- YRh2NiB [P4/mmm, tetragonal]: optB88-vdW (remark: without LO-TO splitting) highest-frequency Γ mode without LO–TO splitting 515 cm⁻¹